Calculated properties

Task: estimate the hybrid DFT (HSE06) result for Er on Te's site in α-TeO2 (remark: not checked against measurements).
Answer: lower limit of the stable charge states -1 e

Task: estimate the DD-RSH-CAM result for the Pt_Mg defect in ordered Mg₀.₇₅Cd₀.₂₅Te (space group P-43m) (atomically ordered alloy).
Answer: lower limit of the stable charge states -2 e

Task: estimate the r2SCAN+rVV10 with HSE06 band edges result for the Pd_As defect in diarsenic triselenide (As₂Se₃) (space group C2/m) (4i Wyckoff site, 3 Se neighbours, mean distance 2.47 Å) (remark: a further charge may be stable; this method missed its lab check).
Answer: lower limit of the stable charge states -3 e

Task: estimate the hybrid DFT (HSE06) result for Au on Zr's site in ZrSiO4 (space group I41/amd).
Answer: lower limit of the stable charge states -3 e

Q: What does DD-RSH-CAM give for the Au_Al defect in ordered AlSb₀.₅As₀.₅ (space group P-4m2) (atomically ordered alloy) (remark: a charge may not be stable; a further charge may be stable)?
A: The lower limit of the stable charge states is -2 e.

Q: What does DD-RSH-CAM give for the Na_Al defect in ordered In₀.₂₅Al₀.₇₅P (space group P-43m) (atomically ordered alloy)?
A: The lower limit of the stable charge states is -2 e.

Q: What does DD-RSH-CAM give for the Re_Zr defect in zirconium(IV) oxide (ZrO₂) (space group Pca2₁) (remark: a further charge may be stable)?
A: The lower limit of the stable charge states is -5 e.

Q: What does hybrid DFT (HSE06) give for interstitial Mg in Al4Sb3As (space group P-43m) (an ordered alloy) (remark: a further charge may be stable; a lower state may be missing; the guest may have taken a host atom's site; this method missed its lab check)?
A: The lower limit of the stable charge states is 0.00 e.